{"compound": "orthorhombic ScMnLa2S5", "space_group": "Cmc21, No. 36", "method": "r2SCAN meta-GGA", "electronic density of states at the Fermi level N(E_F) [per eV per atom]": 0.44}